layer of atomic N on the Si-terminated tetragonal MoSi2(112) surface, nitrogen coverage 4.8 nm⁻²; rev-vdW-DF2 (remark: this method missed its lab check on pure metals); mean adsorption energy per N atom (N taken from gaseous NH3 minus 3/2 H2, negative if exothermic) -0.01 eV
a layer of atomic N on the Pt(111) surface, 4.2 N atoms/nm²; BEEF-vdW on rescaled rev-vdW-DF2 geometries (remark: the same calculation in rev-vdW-DF2 missed its lab check on pure metals; metastable, as a structure with two adatoms bonded lies lower); mean adsorption energy per N atom (N taken from gaseous NH3 minus 3/2 H2, negative if exothermic) 1.38 eV
layer of atomic N on the Ru(0001) surface, nitrogen coverage 5.2 nm⁻²; r2SCAN+rVV10 on rescaled rev-vdW-DF2 geometries (remark: the same calculation in rev-vdW-DF2 missed its lab check on pure metals); mean adsorption energy per N atom (N taken from gaseous NH3 minus 3/2 H2, negative if exothermic) -0.03 eV
layer of atomic N on the Al-terminated θ-CuAl2(001) surface, nitrogen coverage 5.5 nm⁻²; r2SCAN+rVV10 on rescaled rev-vdW-DF2 geometries (remark: the same calculation in rev-vdW-DF2 missed its lab check on pure metals); mean adsorption energy per N atom (N taken from gaseous NH3 minus 3/2 H2, negative if exothermic) -0.77 eV